Simulation summary

Crystal, Symmetry, System, Method, Result
AuH4NS4W, I-4, -, SCAN+rVV10, mean electron mass 2.46 electron masses
Hf3P4V, P3m1, in the unit cell of Hf3TiP4, r2SCAN+rVV10, density of states within about 0.2 eV of the Fermi level 0.457 states/eV per atom; spin polarisation near the Fermi level 44.59 %; largest spin moment on one atom 1.704 μB
CdO5SiSn, C2/c, under uniaxial strain of -2.4% in the [001] direction, PBEsol, "energy relative to the unstrained cell 3.786 meV/atom; uniaxial stress, positive in tension -4.187 GPa"
Hf2N3Ti2, Imm2, -, HSE12, calculated band gap 0.00 eV